Calculated properties

## interstitial O in amorphous InGaZnO4 of low density (5.24 g/cm³), at a site where it rests at charge 0 as a peroxide ion, with O bonded to Zn at 2.11 Å, In at 2.21 Å, and O bonded to Ga at 1.90 Å, In at 2.25 Å
HSE06 results
remark: a learned potential made the glass; not checked against measurements, and a related check on crystals missed; the RPA puts such levels lower in energy; one site in one model
E<sub>CBM</sub> - E(0/-2): 0.97 eV